Calculated properties

## C2H9N11O8 [C2/c]
rVV10 results
lowest q = 0 optical phonon frequency ν_opt (minus sign if imaginary): -26.64 cm^-1

## TiCo4Al3 [I4/mmm]
EAM (force field) results
lowest q = 0 optical phonon frequency ν_opt (minus sign if imaginary): 91.33 cm^-1

## AgPS2 [P4mm]
PBEsol+D3 results
lowest q = 0 optical phonon frequency ν_opt (minus sign if imaginary): -210.2 cm^-1

## Ba2PtNiSb2 [P-6m2]
HSE06 results
lowest q = 0 optical phonon frequency ν_opt (minus sign if imaginary): -73.68 cm^-1

## Y2AlBN4 [P-6m2]
SevenNet-0 (machine-learned potential) results
lowest q = 0 optical phonon frequency ν_opt (minus sign if imaginary): -553.6 cm^-1

## RaCrS2 [P4/nmm]
r2SCAN results
lowest q = 0 optical phonon frequency ν_opt (minus sign if imaginary): 43.06 cm^-1

## Ag2HfSSe2 [C2/m]
MACE-MPA-0 (machine-learned potential) results
lowest q = 0 optical phonon frequency ν_opt (minus sign if imaginary): 17.43 cm^-1

## Ag2Cu2TiS4 [I-42m]
PET-OMat-S (machine-learned potential) results
lowest q = 0 optical phonon frequency ν_opt (minus sign if imaginary): 51.84 cm^-1